Calculated properties

According to PBEsol on rescaled r2SCAN geometries (VASP), S substituting for Ag at the (111) coherent twin boundary in Ag (#225) (relative to the bulk site) (remark: not checked against measurements) has a segregation energy in a hexagonally stacked layer 0.0 Å from the fault centre of -0.040 eV and an E_seg (cubic stacking, 2.4 Å from the fault midplane) of -0.040 eV.
According to PBEsol on rescaled r2SCAN geometries (VASP), a P vacancy at the coherent (111) twin boundary in BP (#216) (rotation twin, charge state +1, relative to the same bulk site on the lower-energy side of the polar boundary) (remark: not checked against measurements; uncertain by about 0.005 eV from the potential step across the fault) has an E_site at d = 1.0 Å from the fault center (cation-face side, hexagonal layer) of 0.165 eV, a site energy at 1.6 Å from the fault center toward the anion face (cubic stacking) of 0.097 eV and a site energy at 4.3 Å from the fault center toward the anion face (cubic stacking) of 0.016 eV.
According to r2SCAN (VASP), Si on Sc's site at the coherent twin boundary on (111) in Al3Sc (Pm-3m) (a mirror twin, relative to its site in the bulk) (remark: not checked against measurements; the reference site may not be converged) has an E_site at d = 0.0 Å from the fault center (next to 12 Al) of -0.173 eV, an E_site at d = 2.3 Å from the fault center (next to 12 Al) of -0.162 eV and an E_site at d = 4.7 Å from the fault center (next to 12 Al) of 0.029 eV.
According to RPBE on rescaled r2SCAN geometries (VASP), interstitial B at the coherent twin boundary on (111) in Al (Fm-3m) (relative to its lowest site in the bulk) (remark: not checked against measurements) has an E_site at d = 1.2 Å from the fault center (next to 6 Al) of -0.236 eV.